Calculated properties

- amorphous InGaZnO4 quenched at 270 K/ps, O atom (bonded to 1 In, 1 Ga and 1 Zn; 2.53 Å from the defect) at an O vacancy holding two H (charge 0; as two H on metals; the missing O was bonded to 1 In, 1 Ga and 2 Zn; nearest metals Ga at 1.8 Å, Zn at 2.0 Å, In at 2.2 Å, Zn at 2.3 Å and In at 3.6 Å): r2SCAN (remark: not checked against measurements; a learned potential made the glass; with the core hole its sign may differ) initial-state ΔBE(O 1s) vs. the O mean in the defect-free film -0.51 eV, O 1s binding energy shift in the initial-state approximation, relative to the same atom without the defect -0.07 eV